First-principles data

A Si dopant on a N site (Si_N) in ZnN2O6 (Pa-3, #205) (sublattice concentration 1/8) was studied in r²SCAN, where its total magnetic moment per cell equals 1 Bohr magnetons and its highest spin magnetic moment among all atomic sites equals 0.157 Bohr magnetons. BiCuSr (P-6m2, #187) was studied in GGA-PBEsol, where its ΘD (elastic) equals 213.4 K.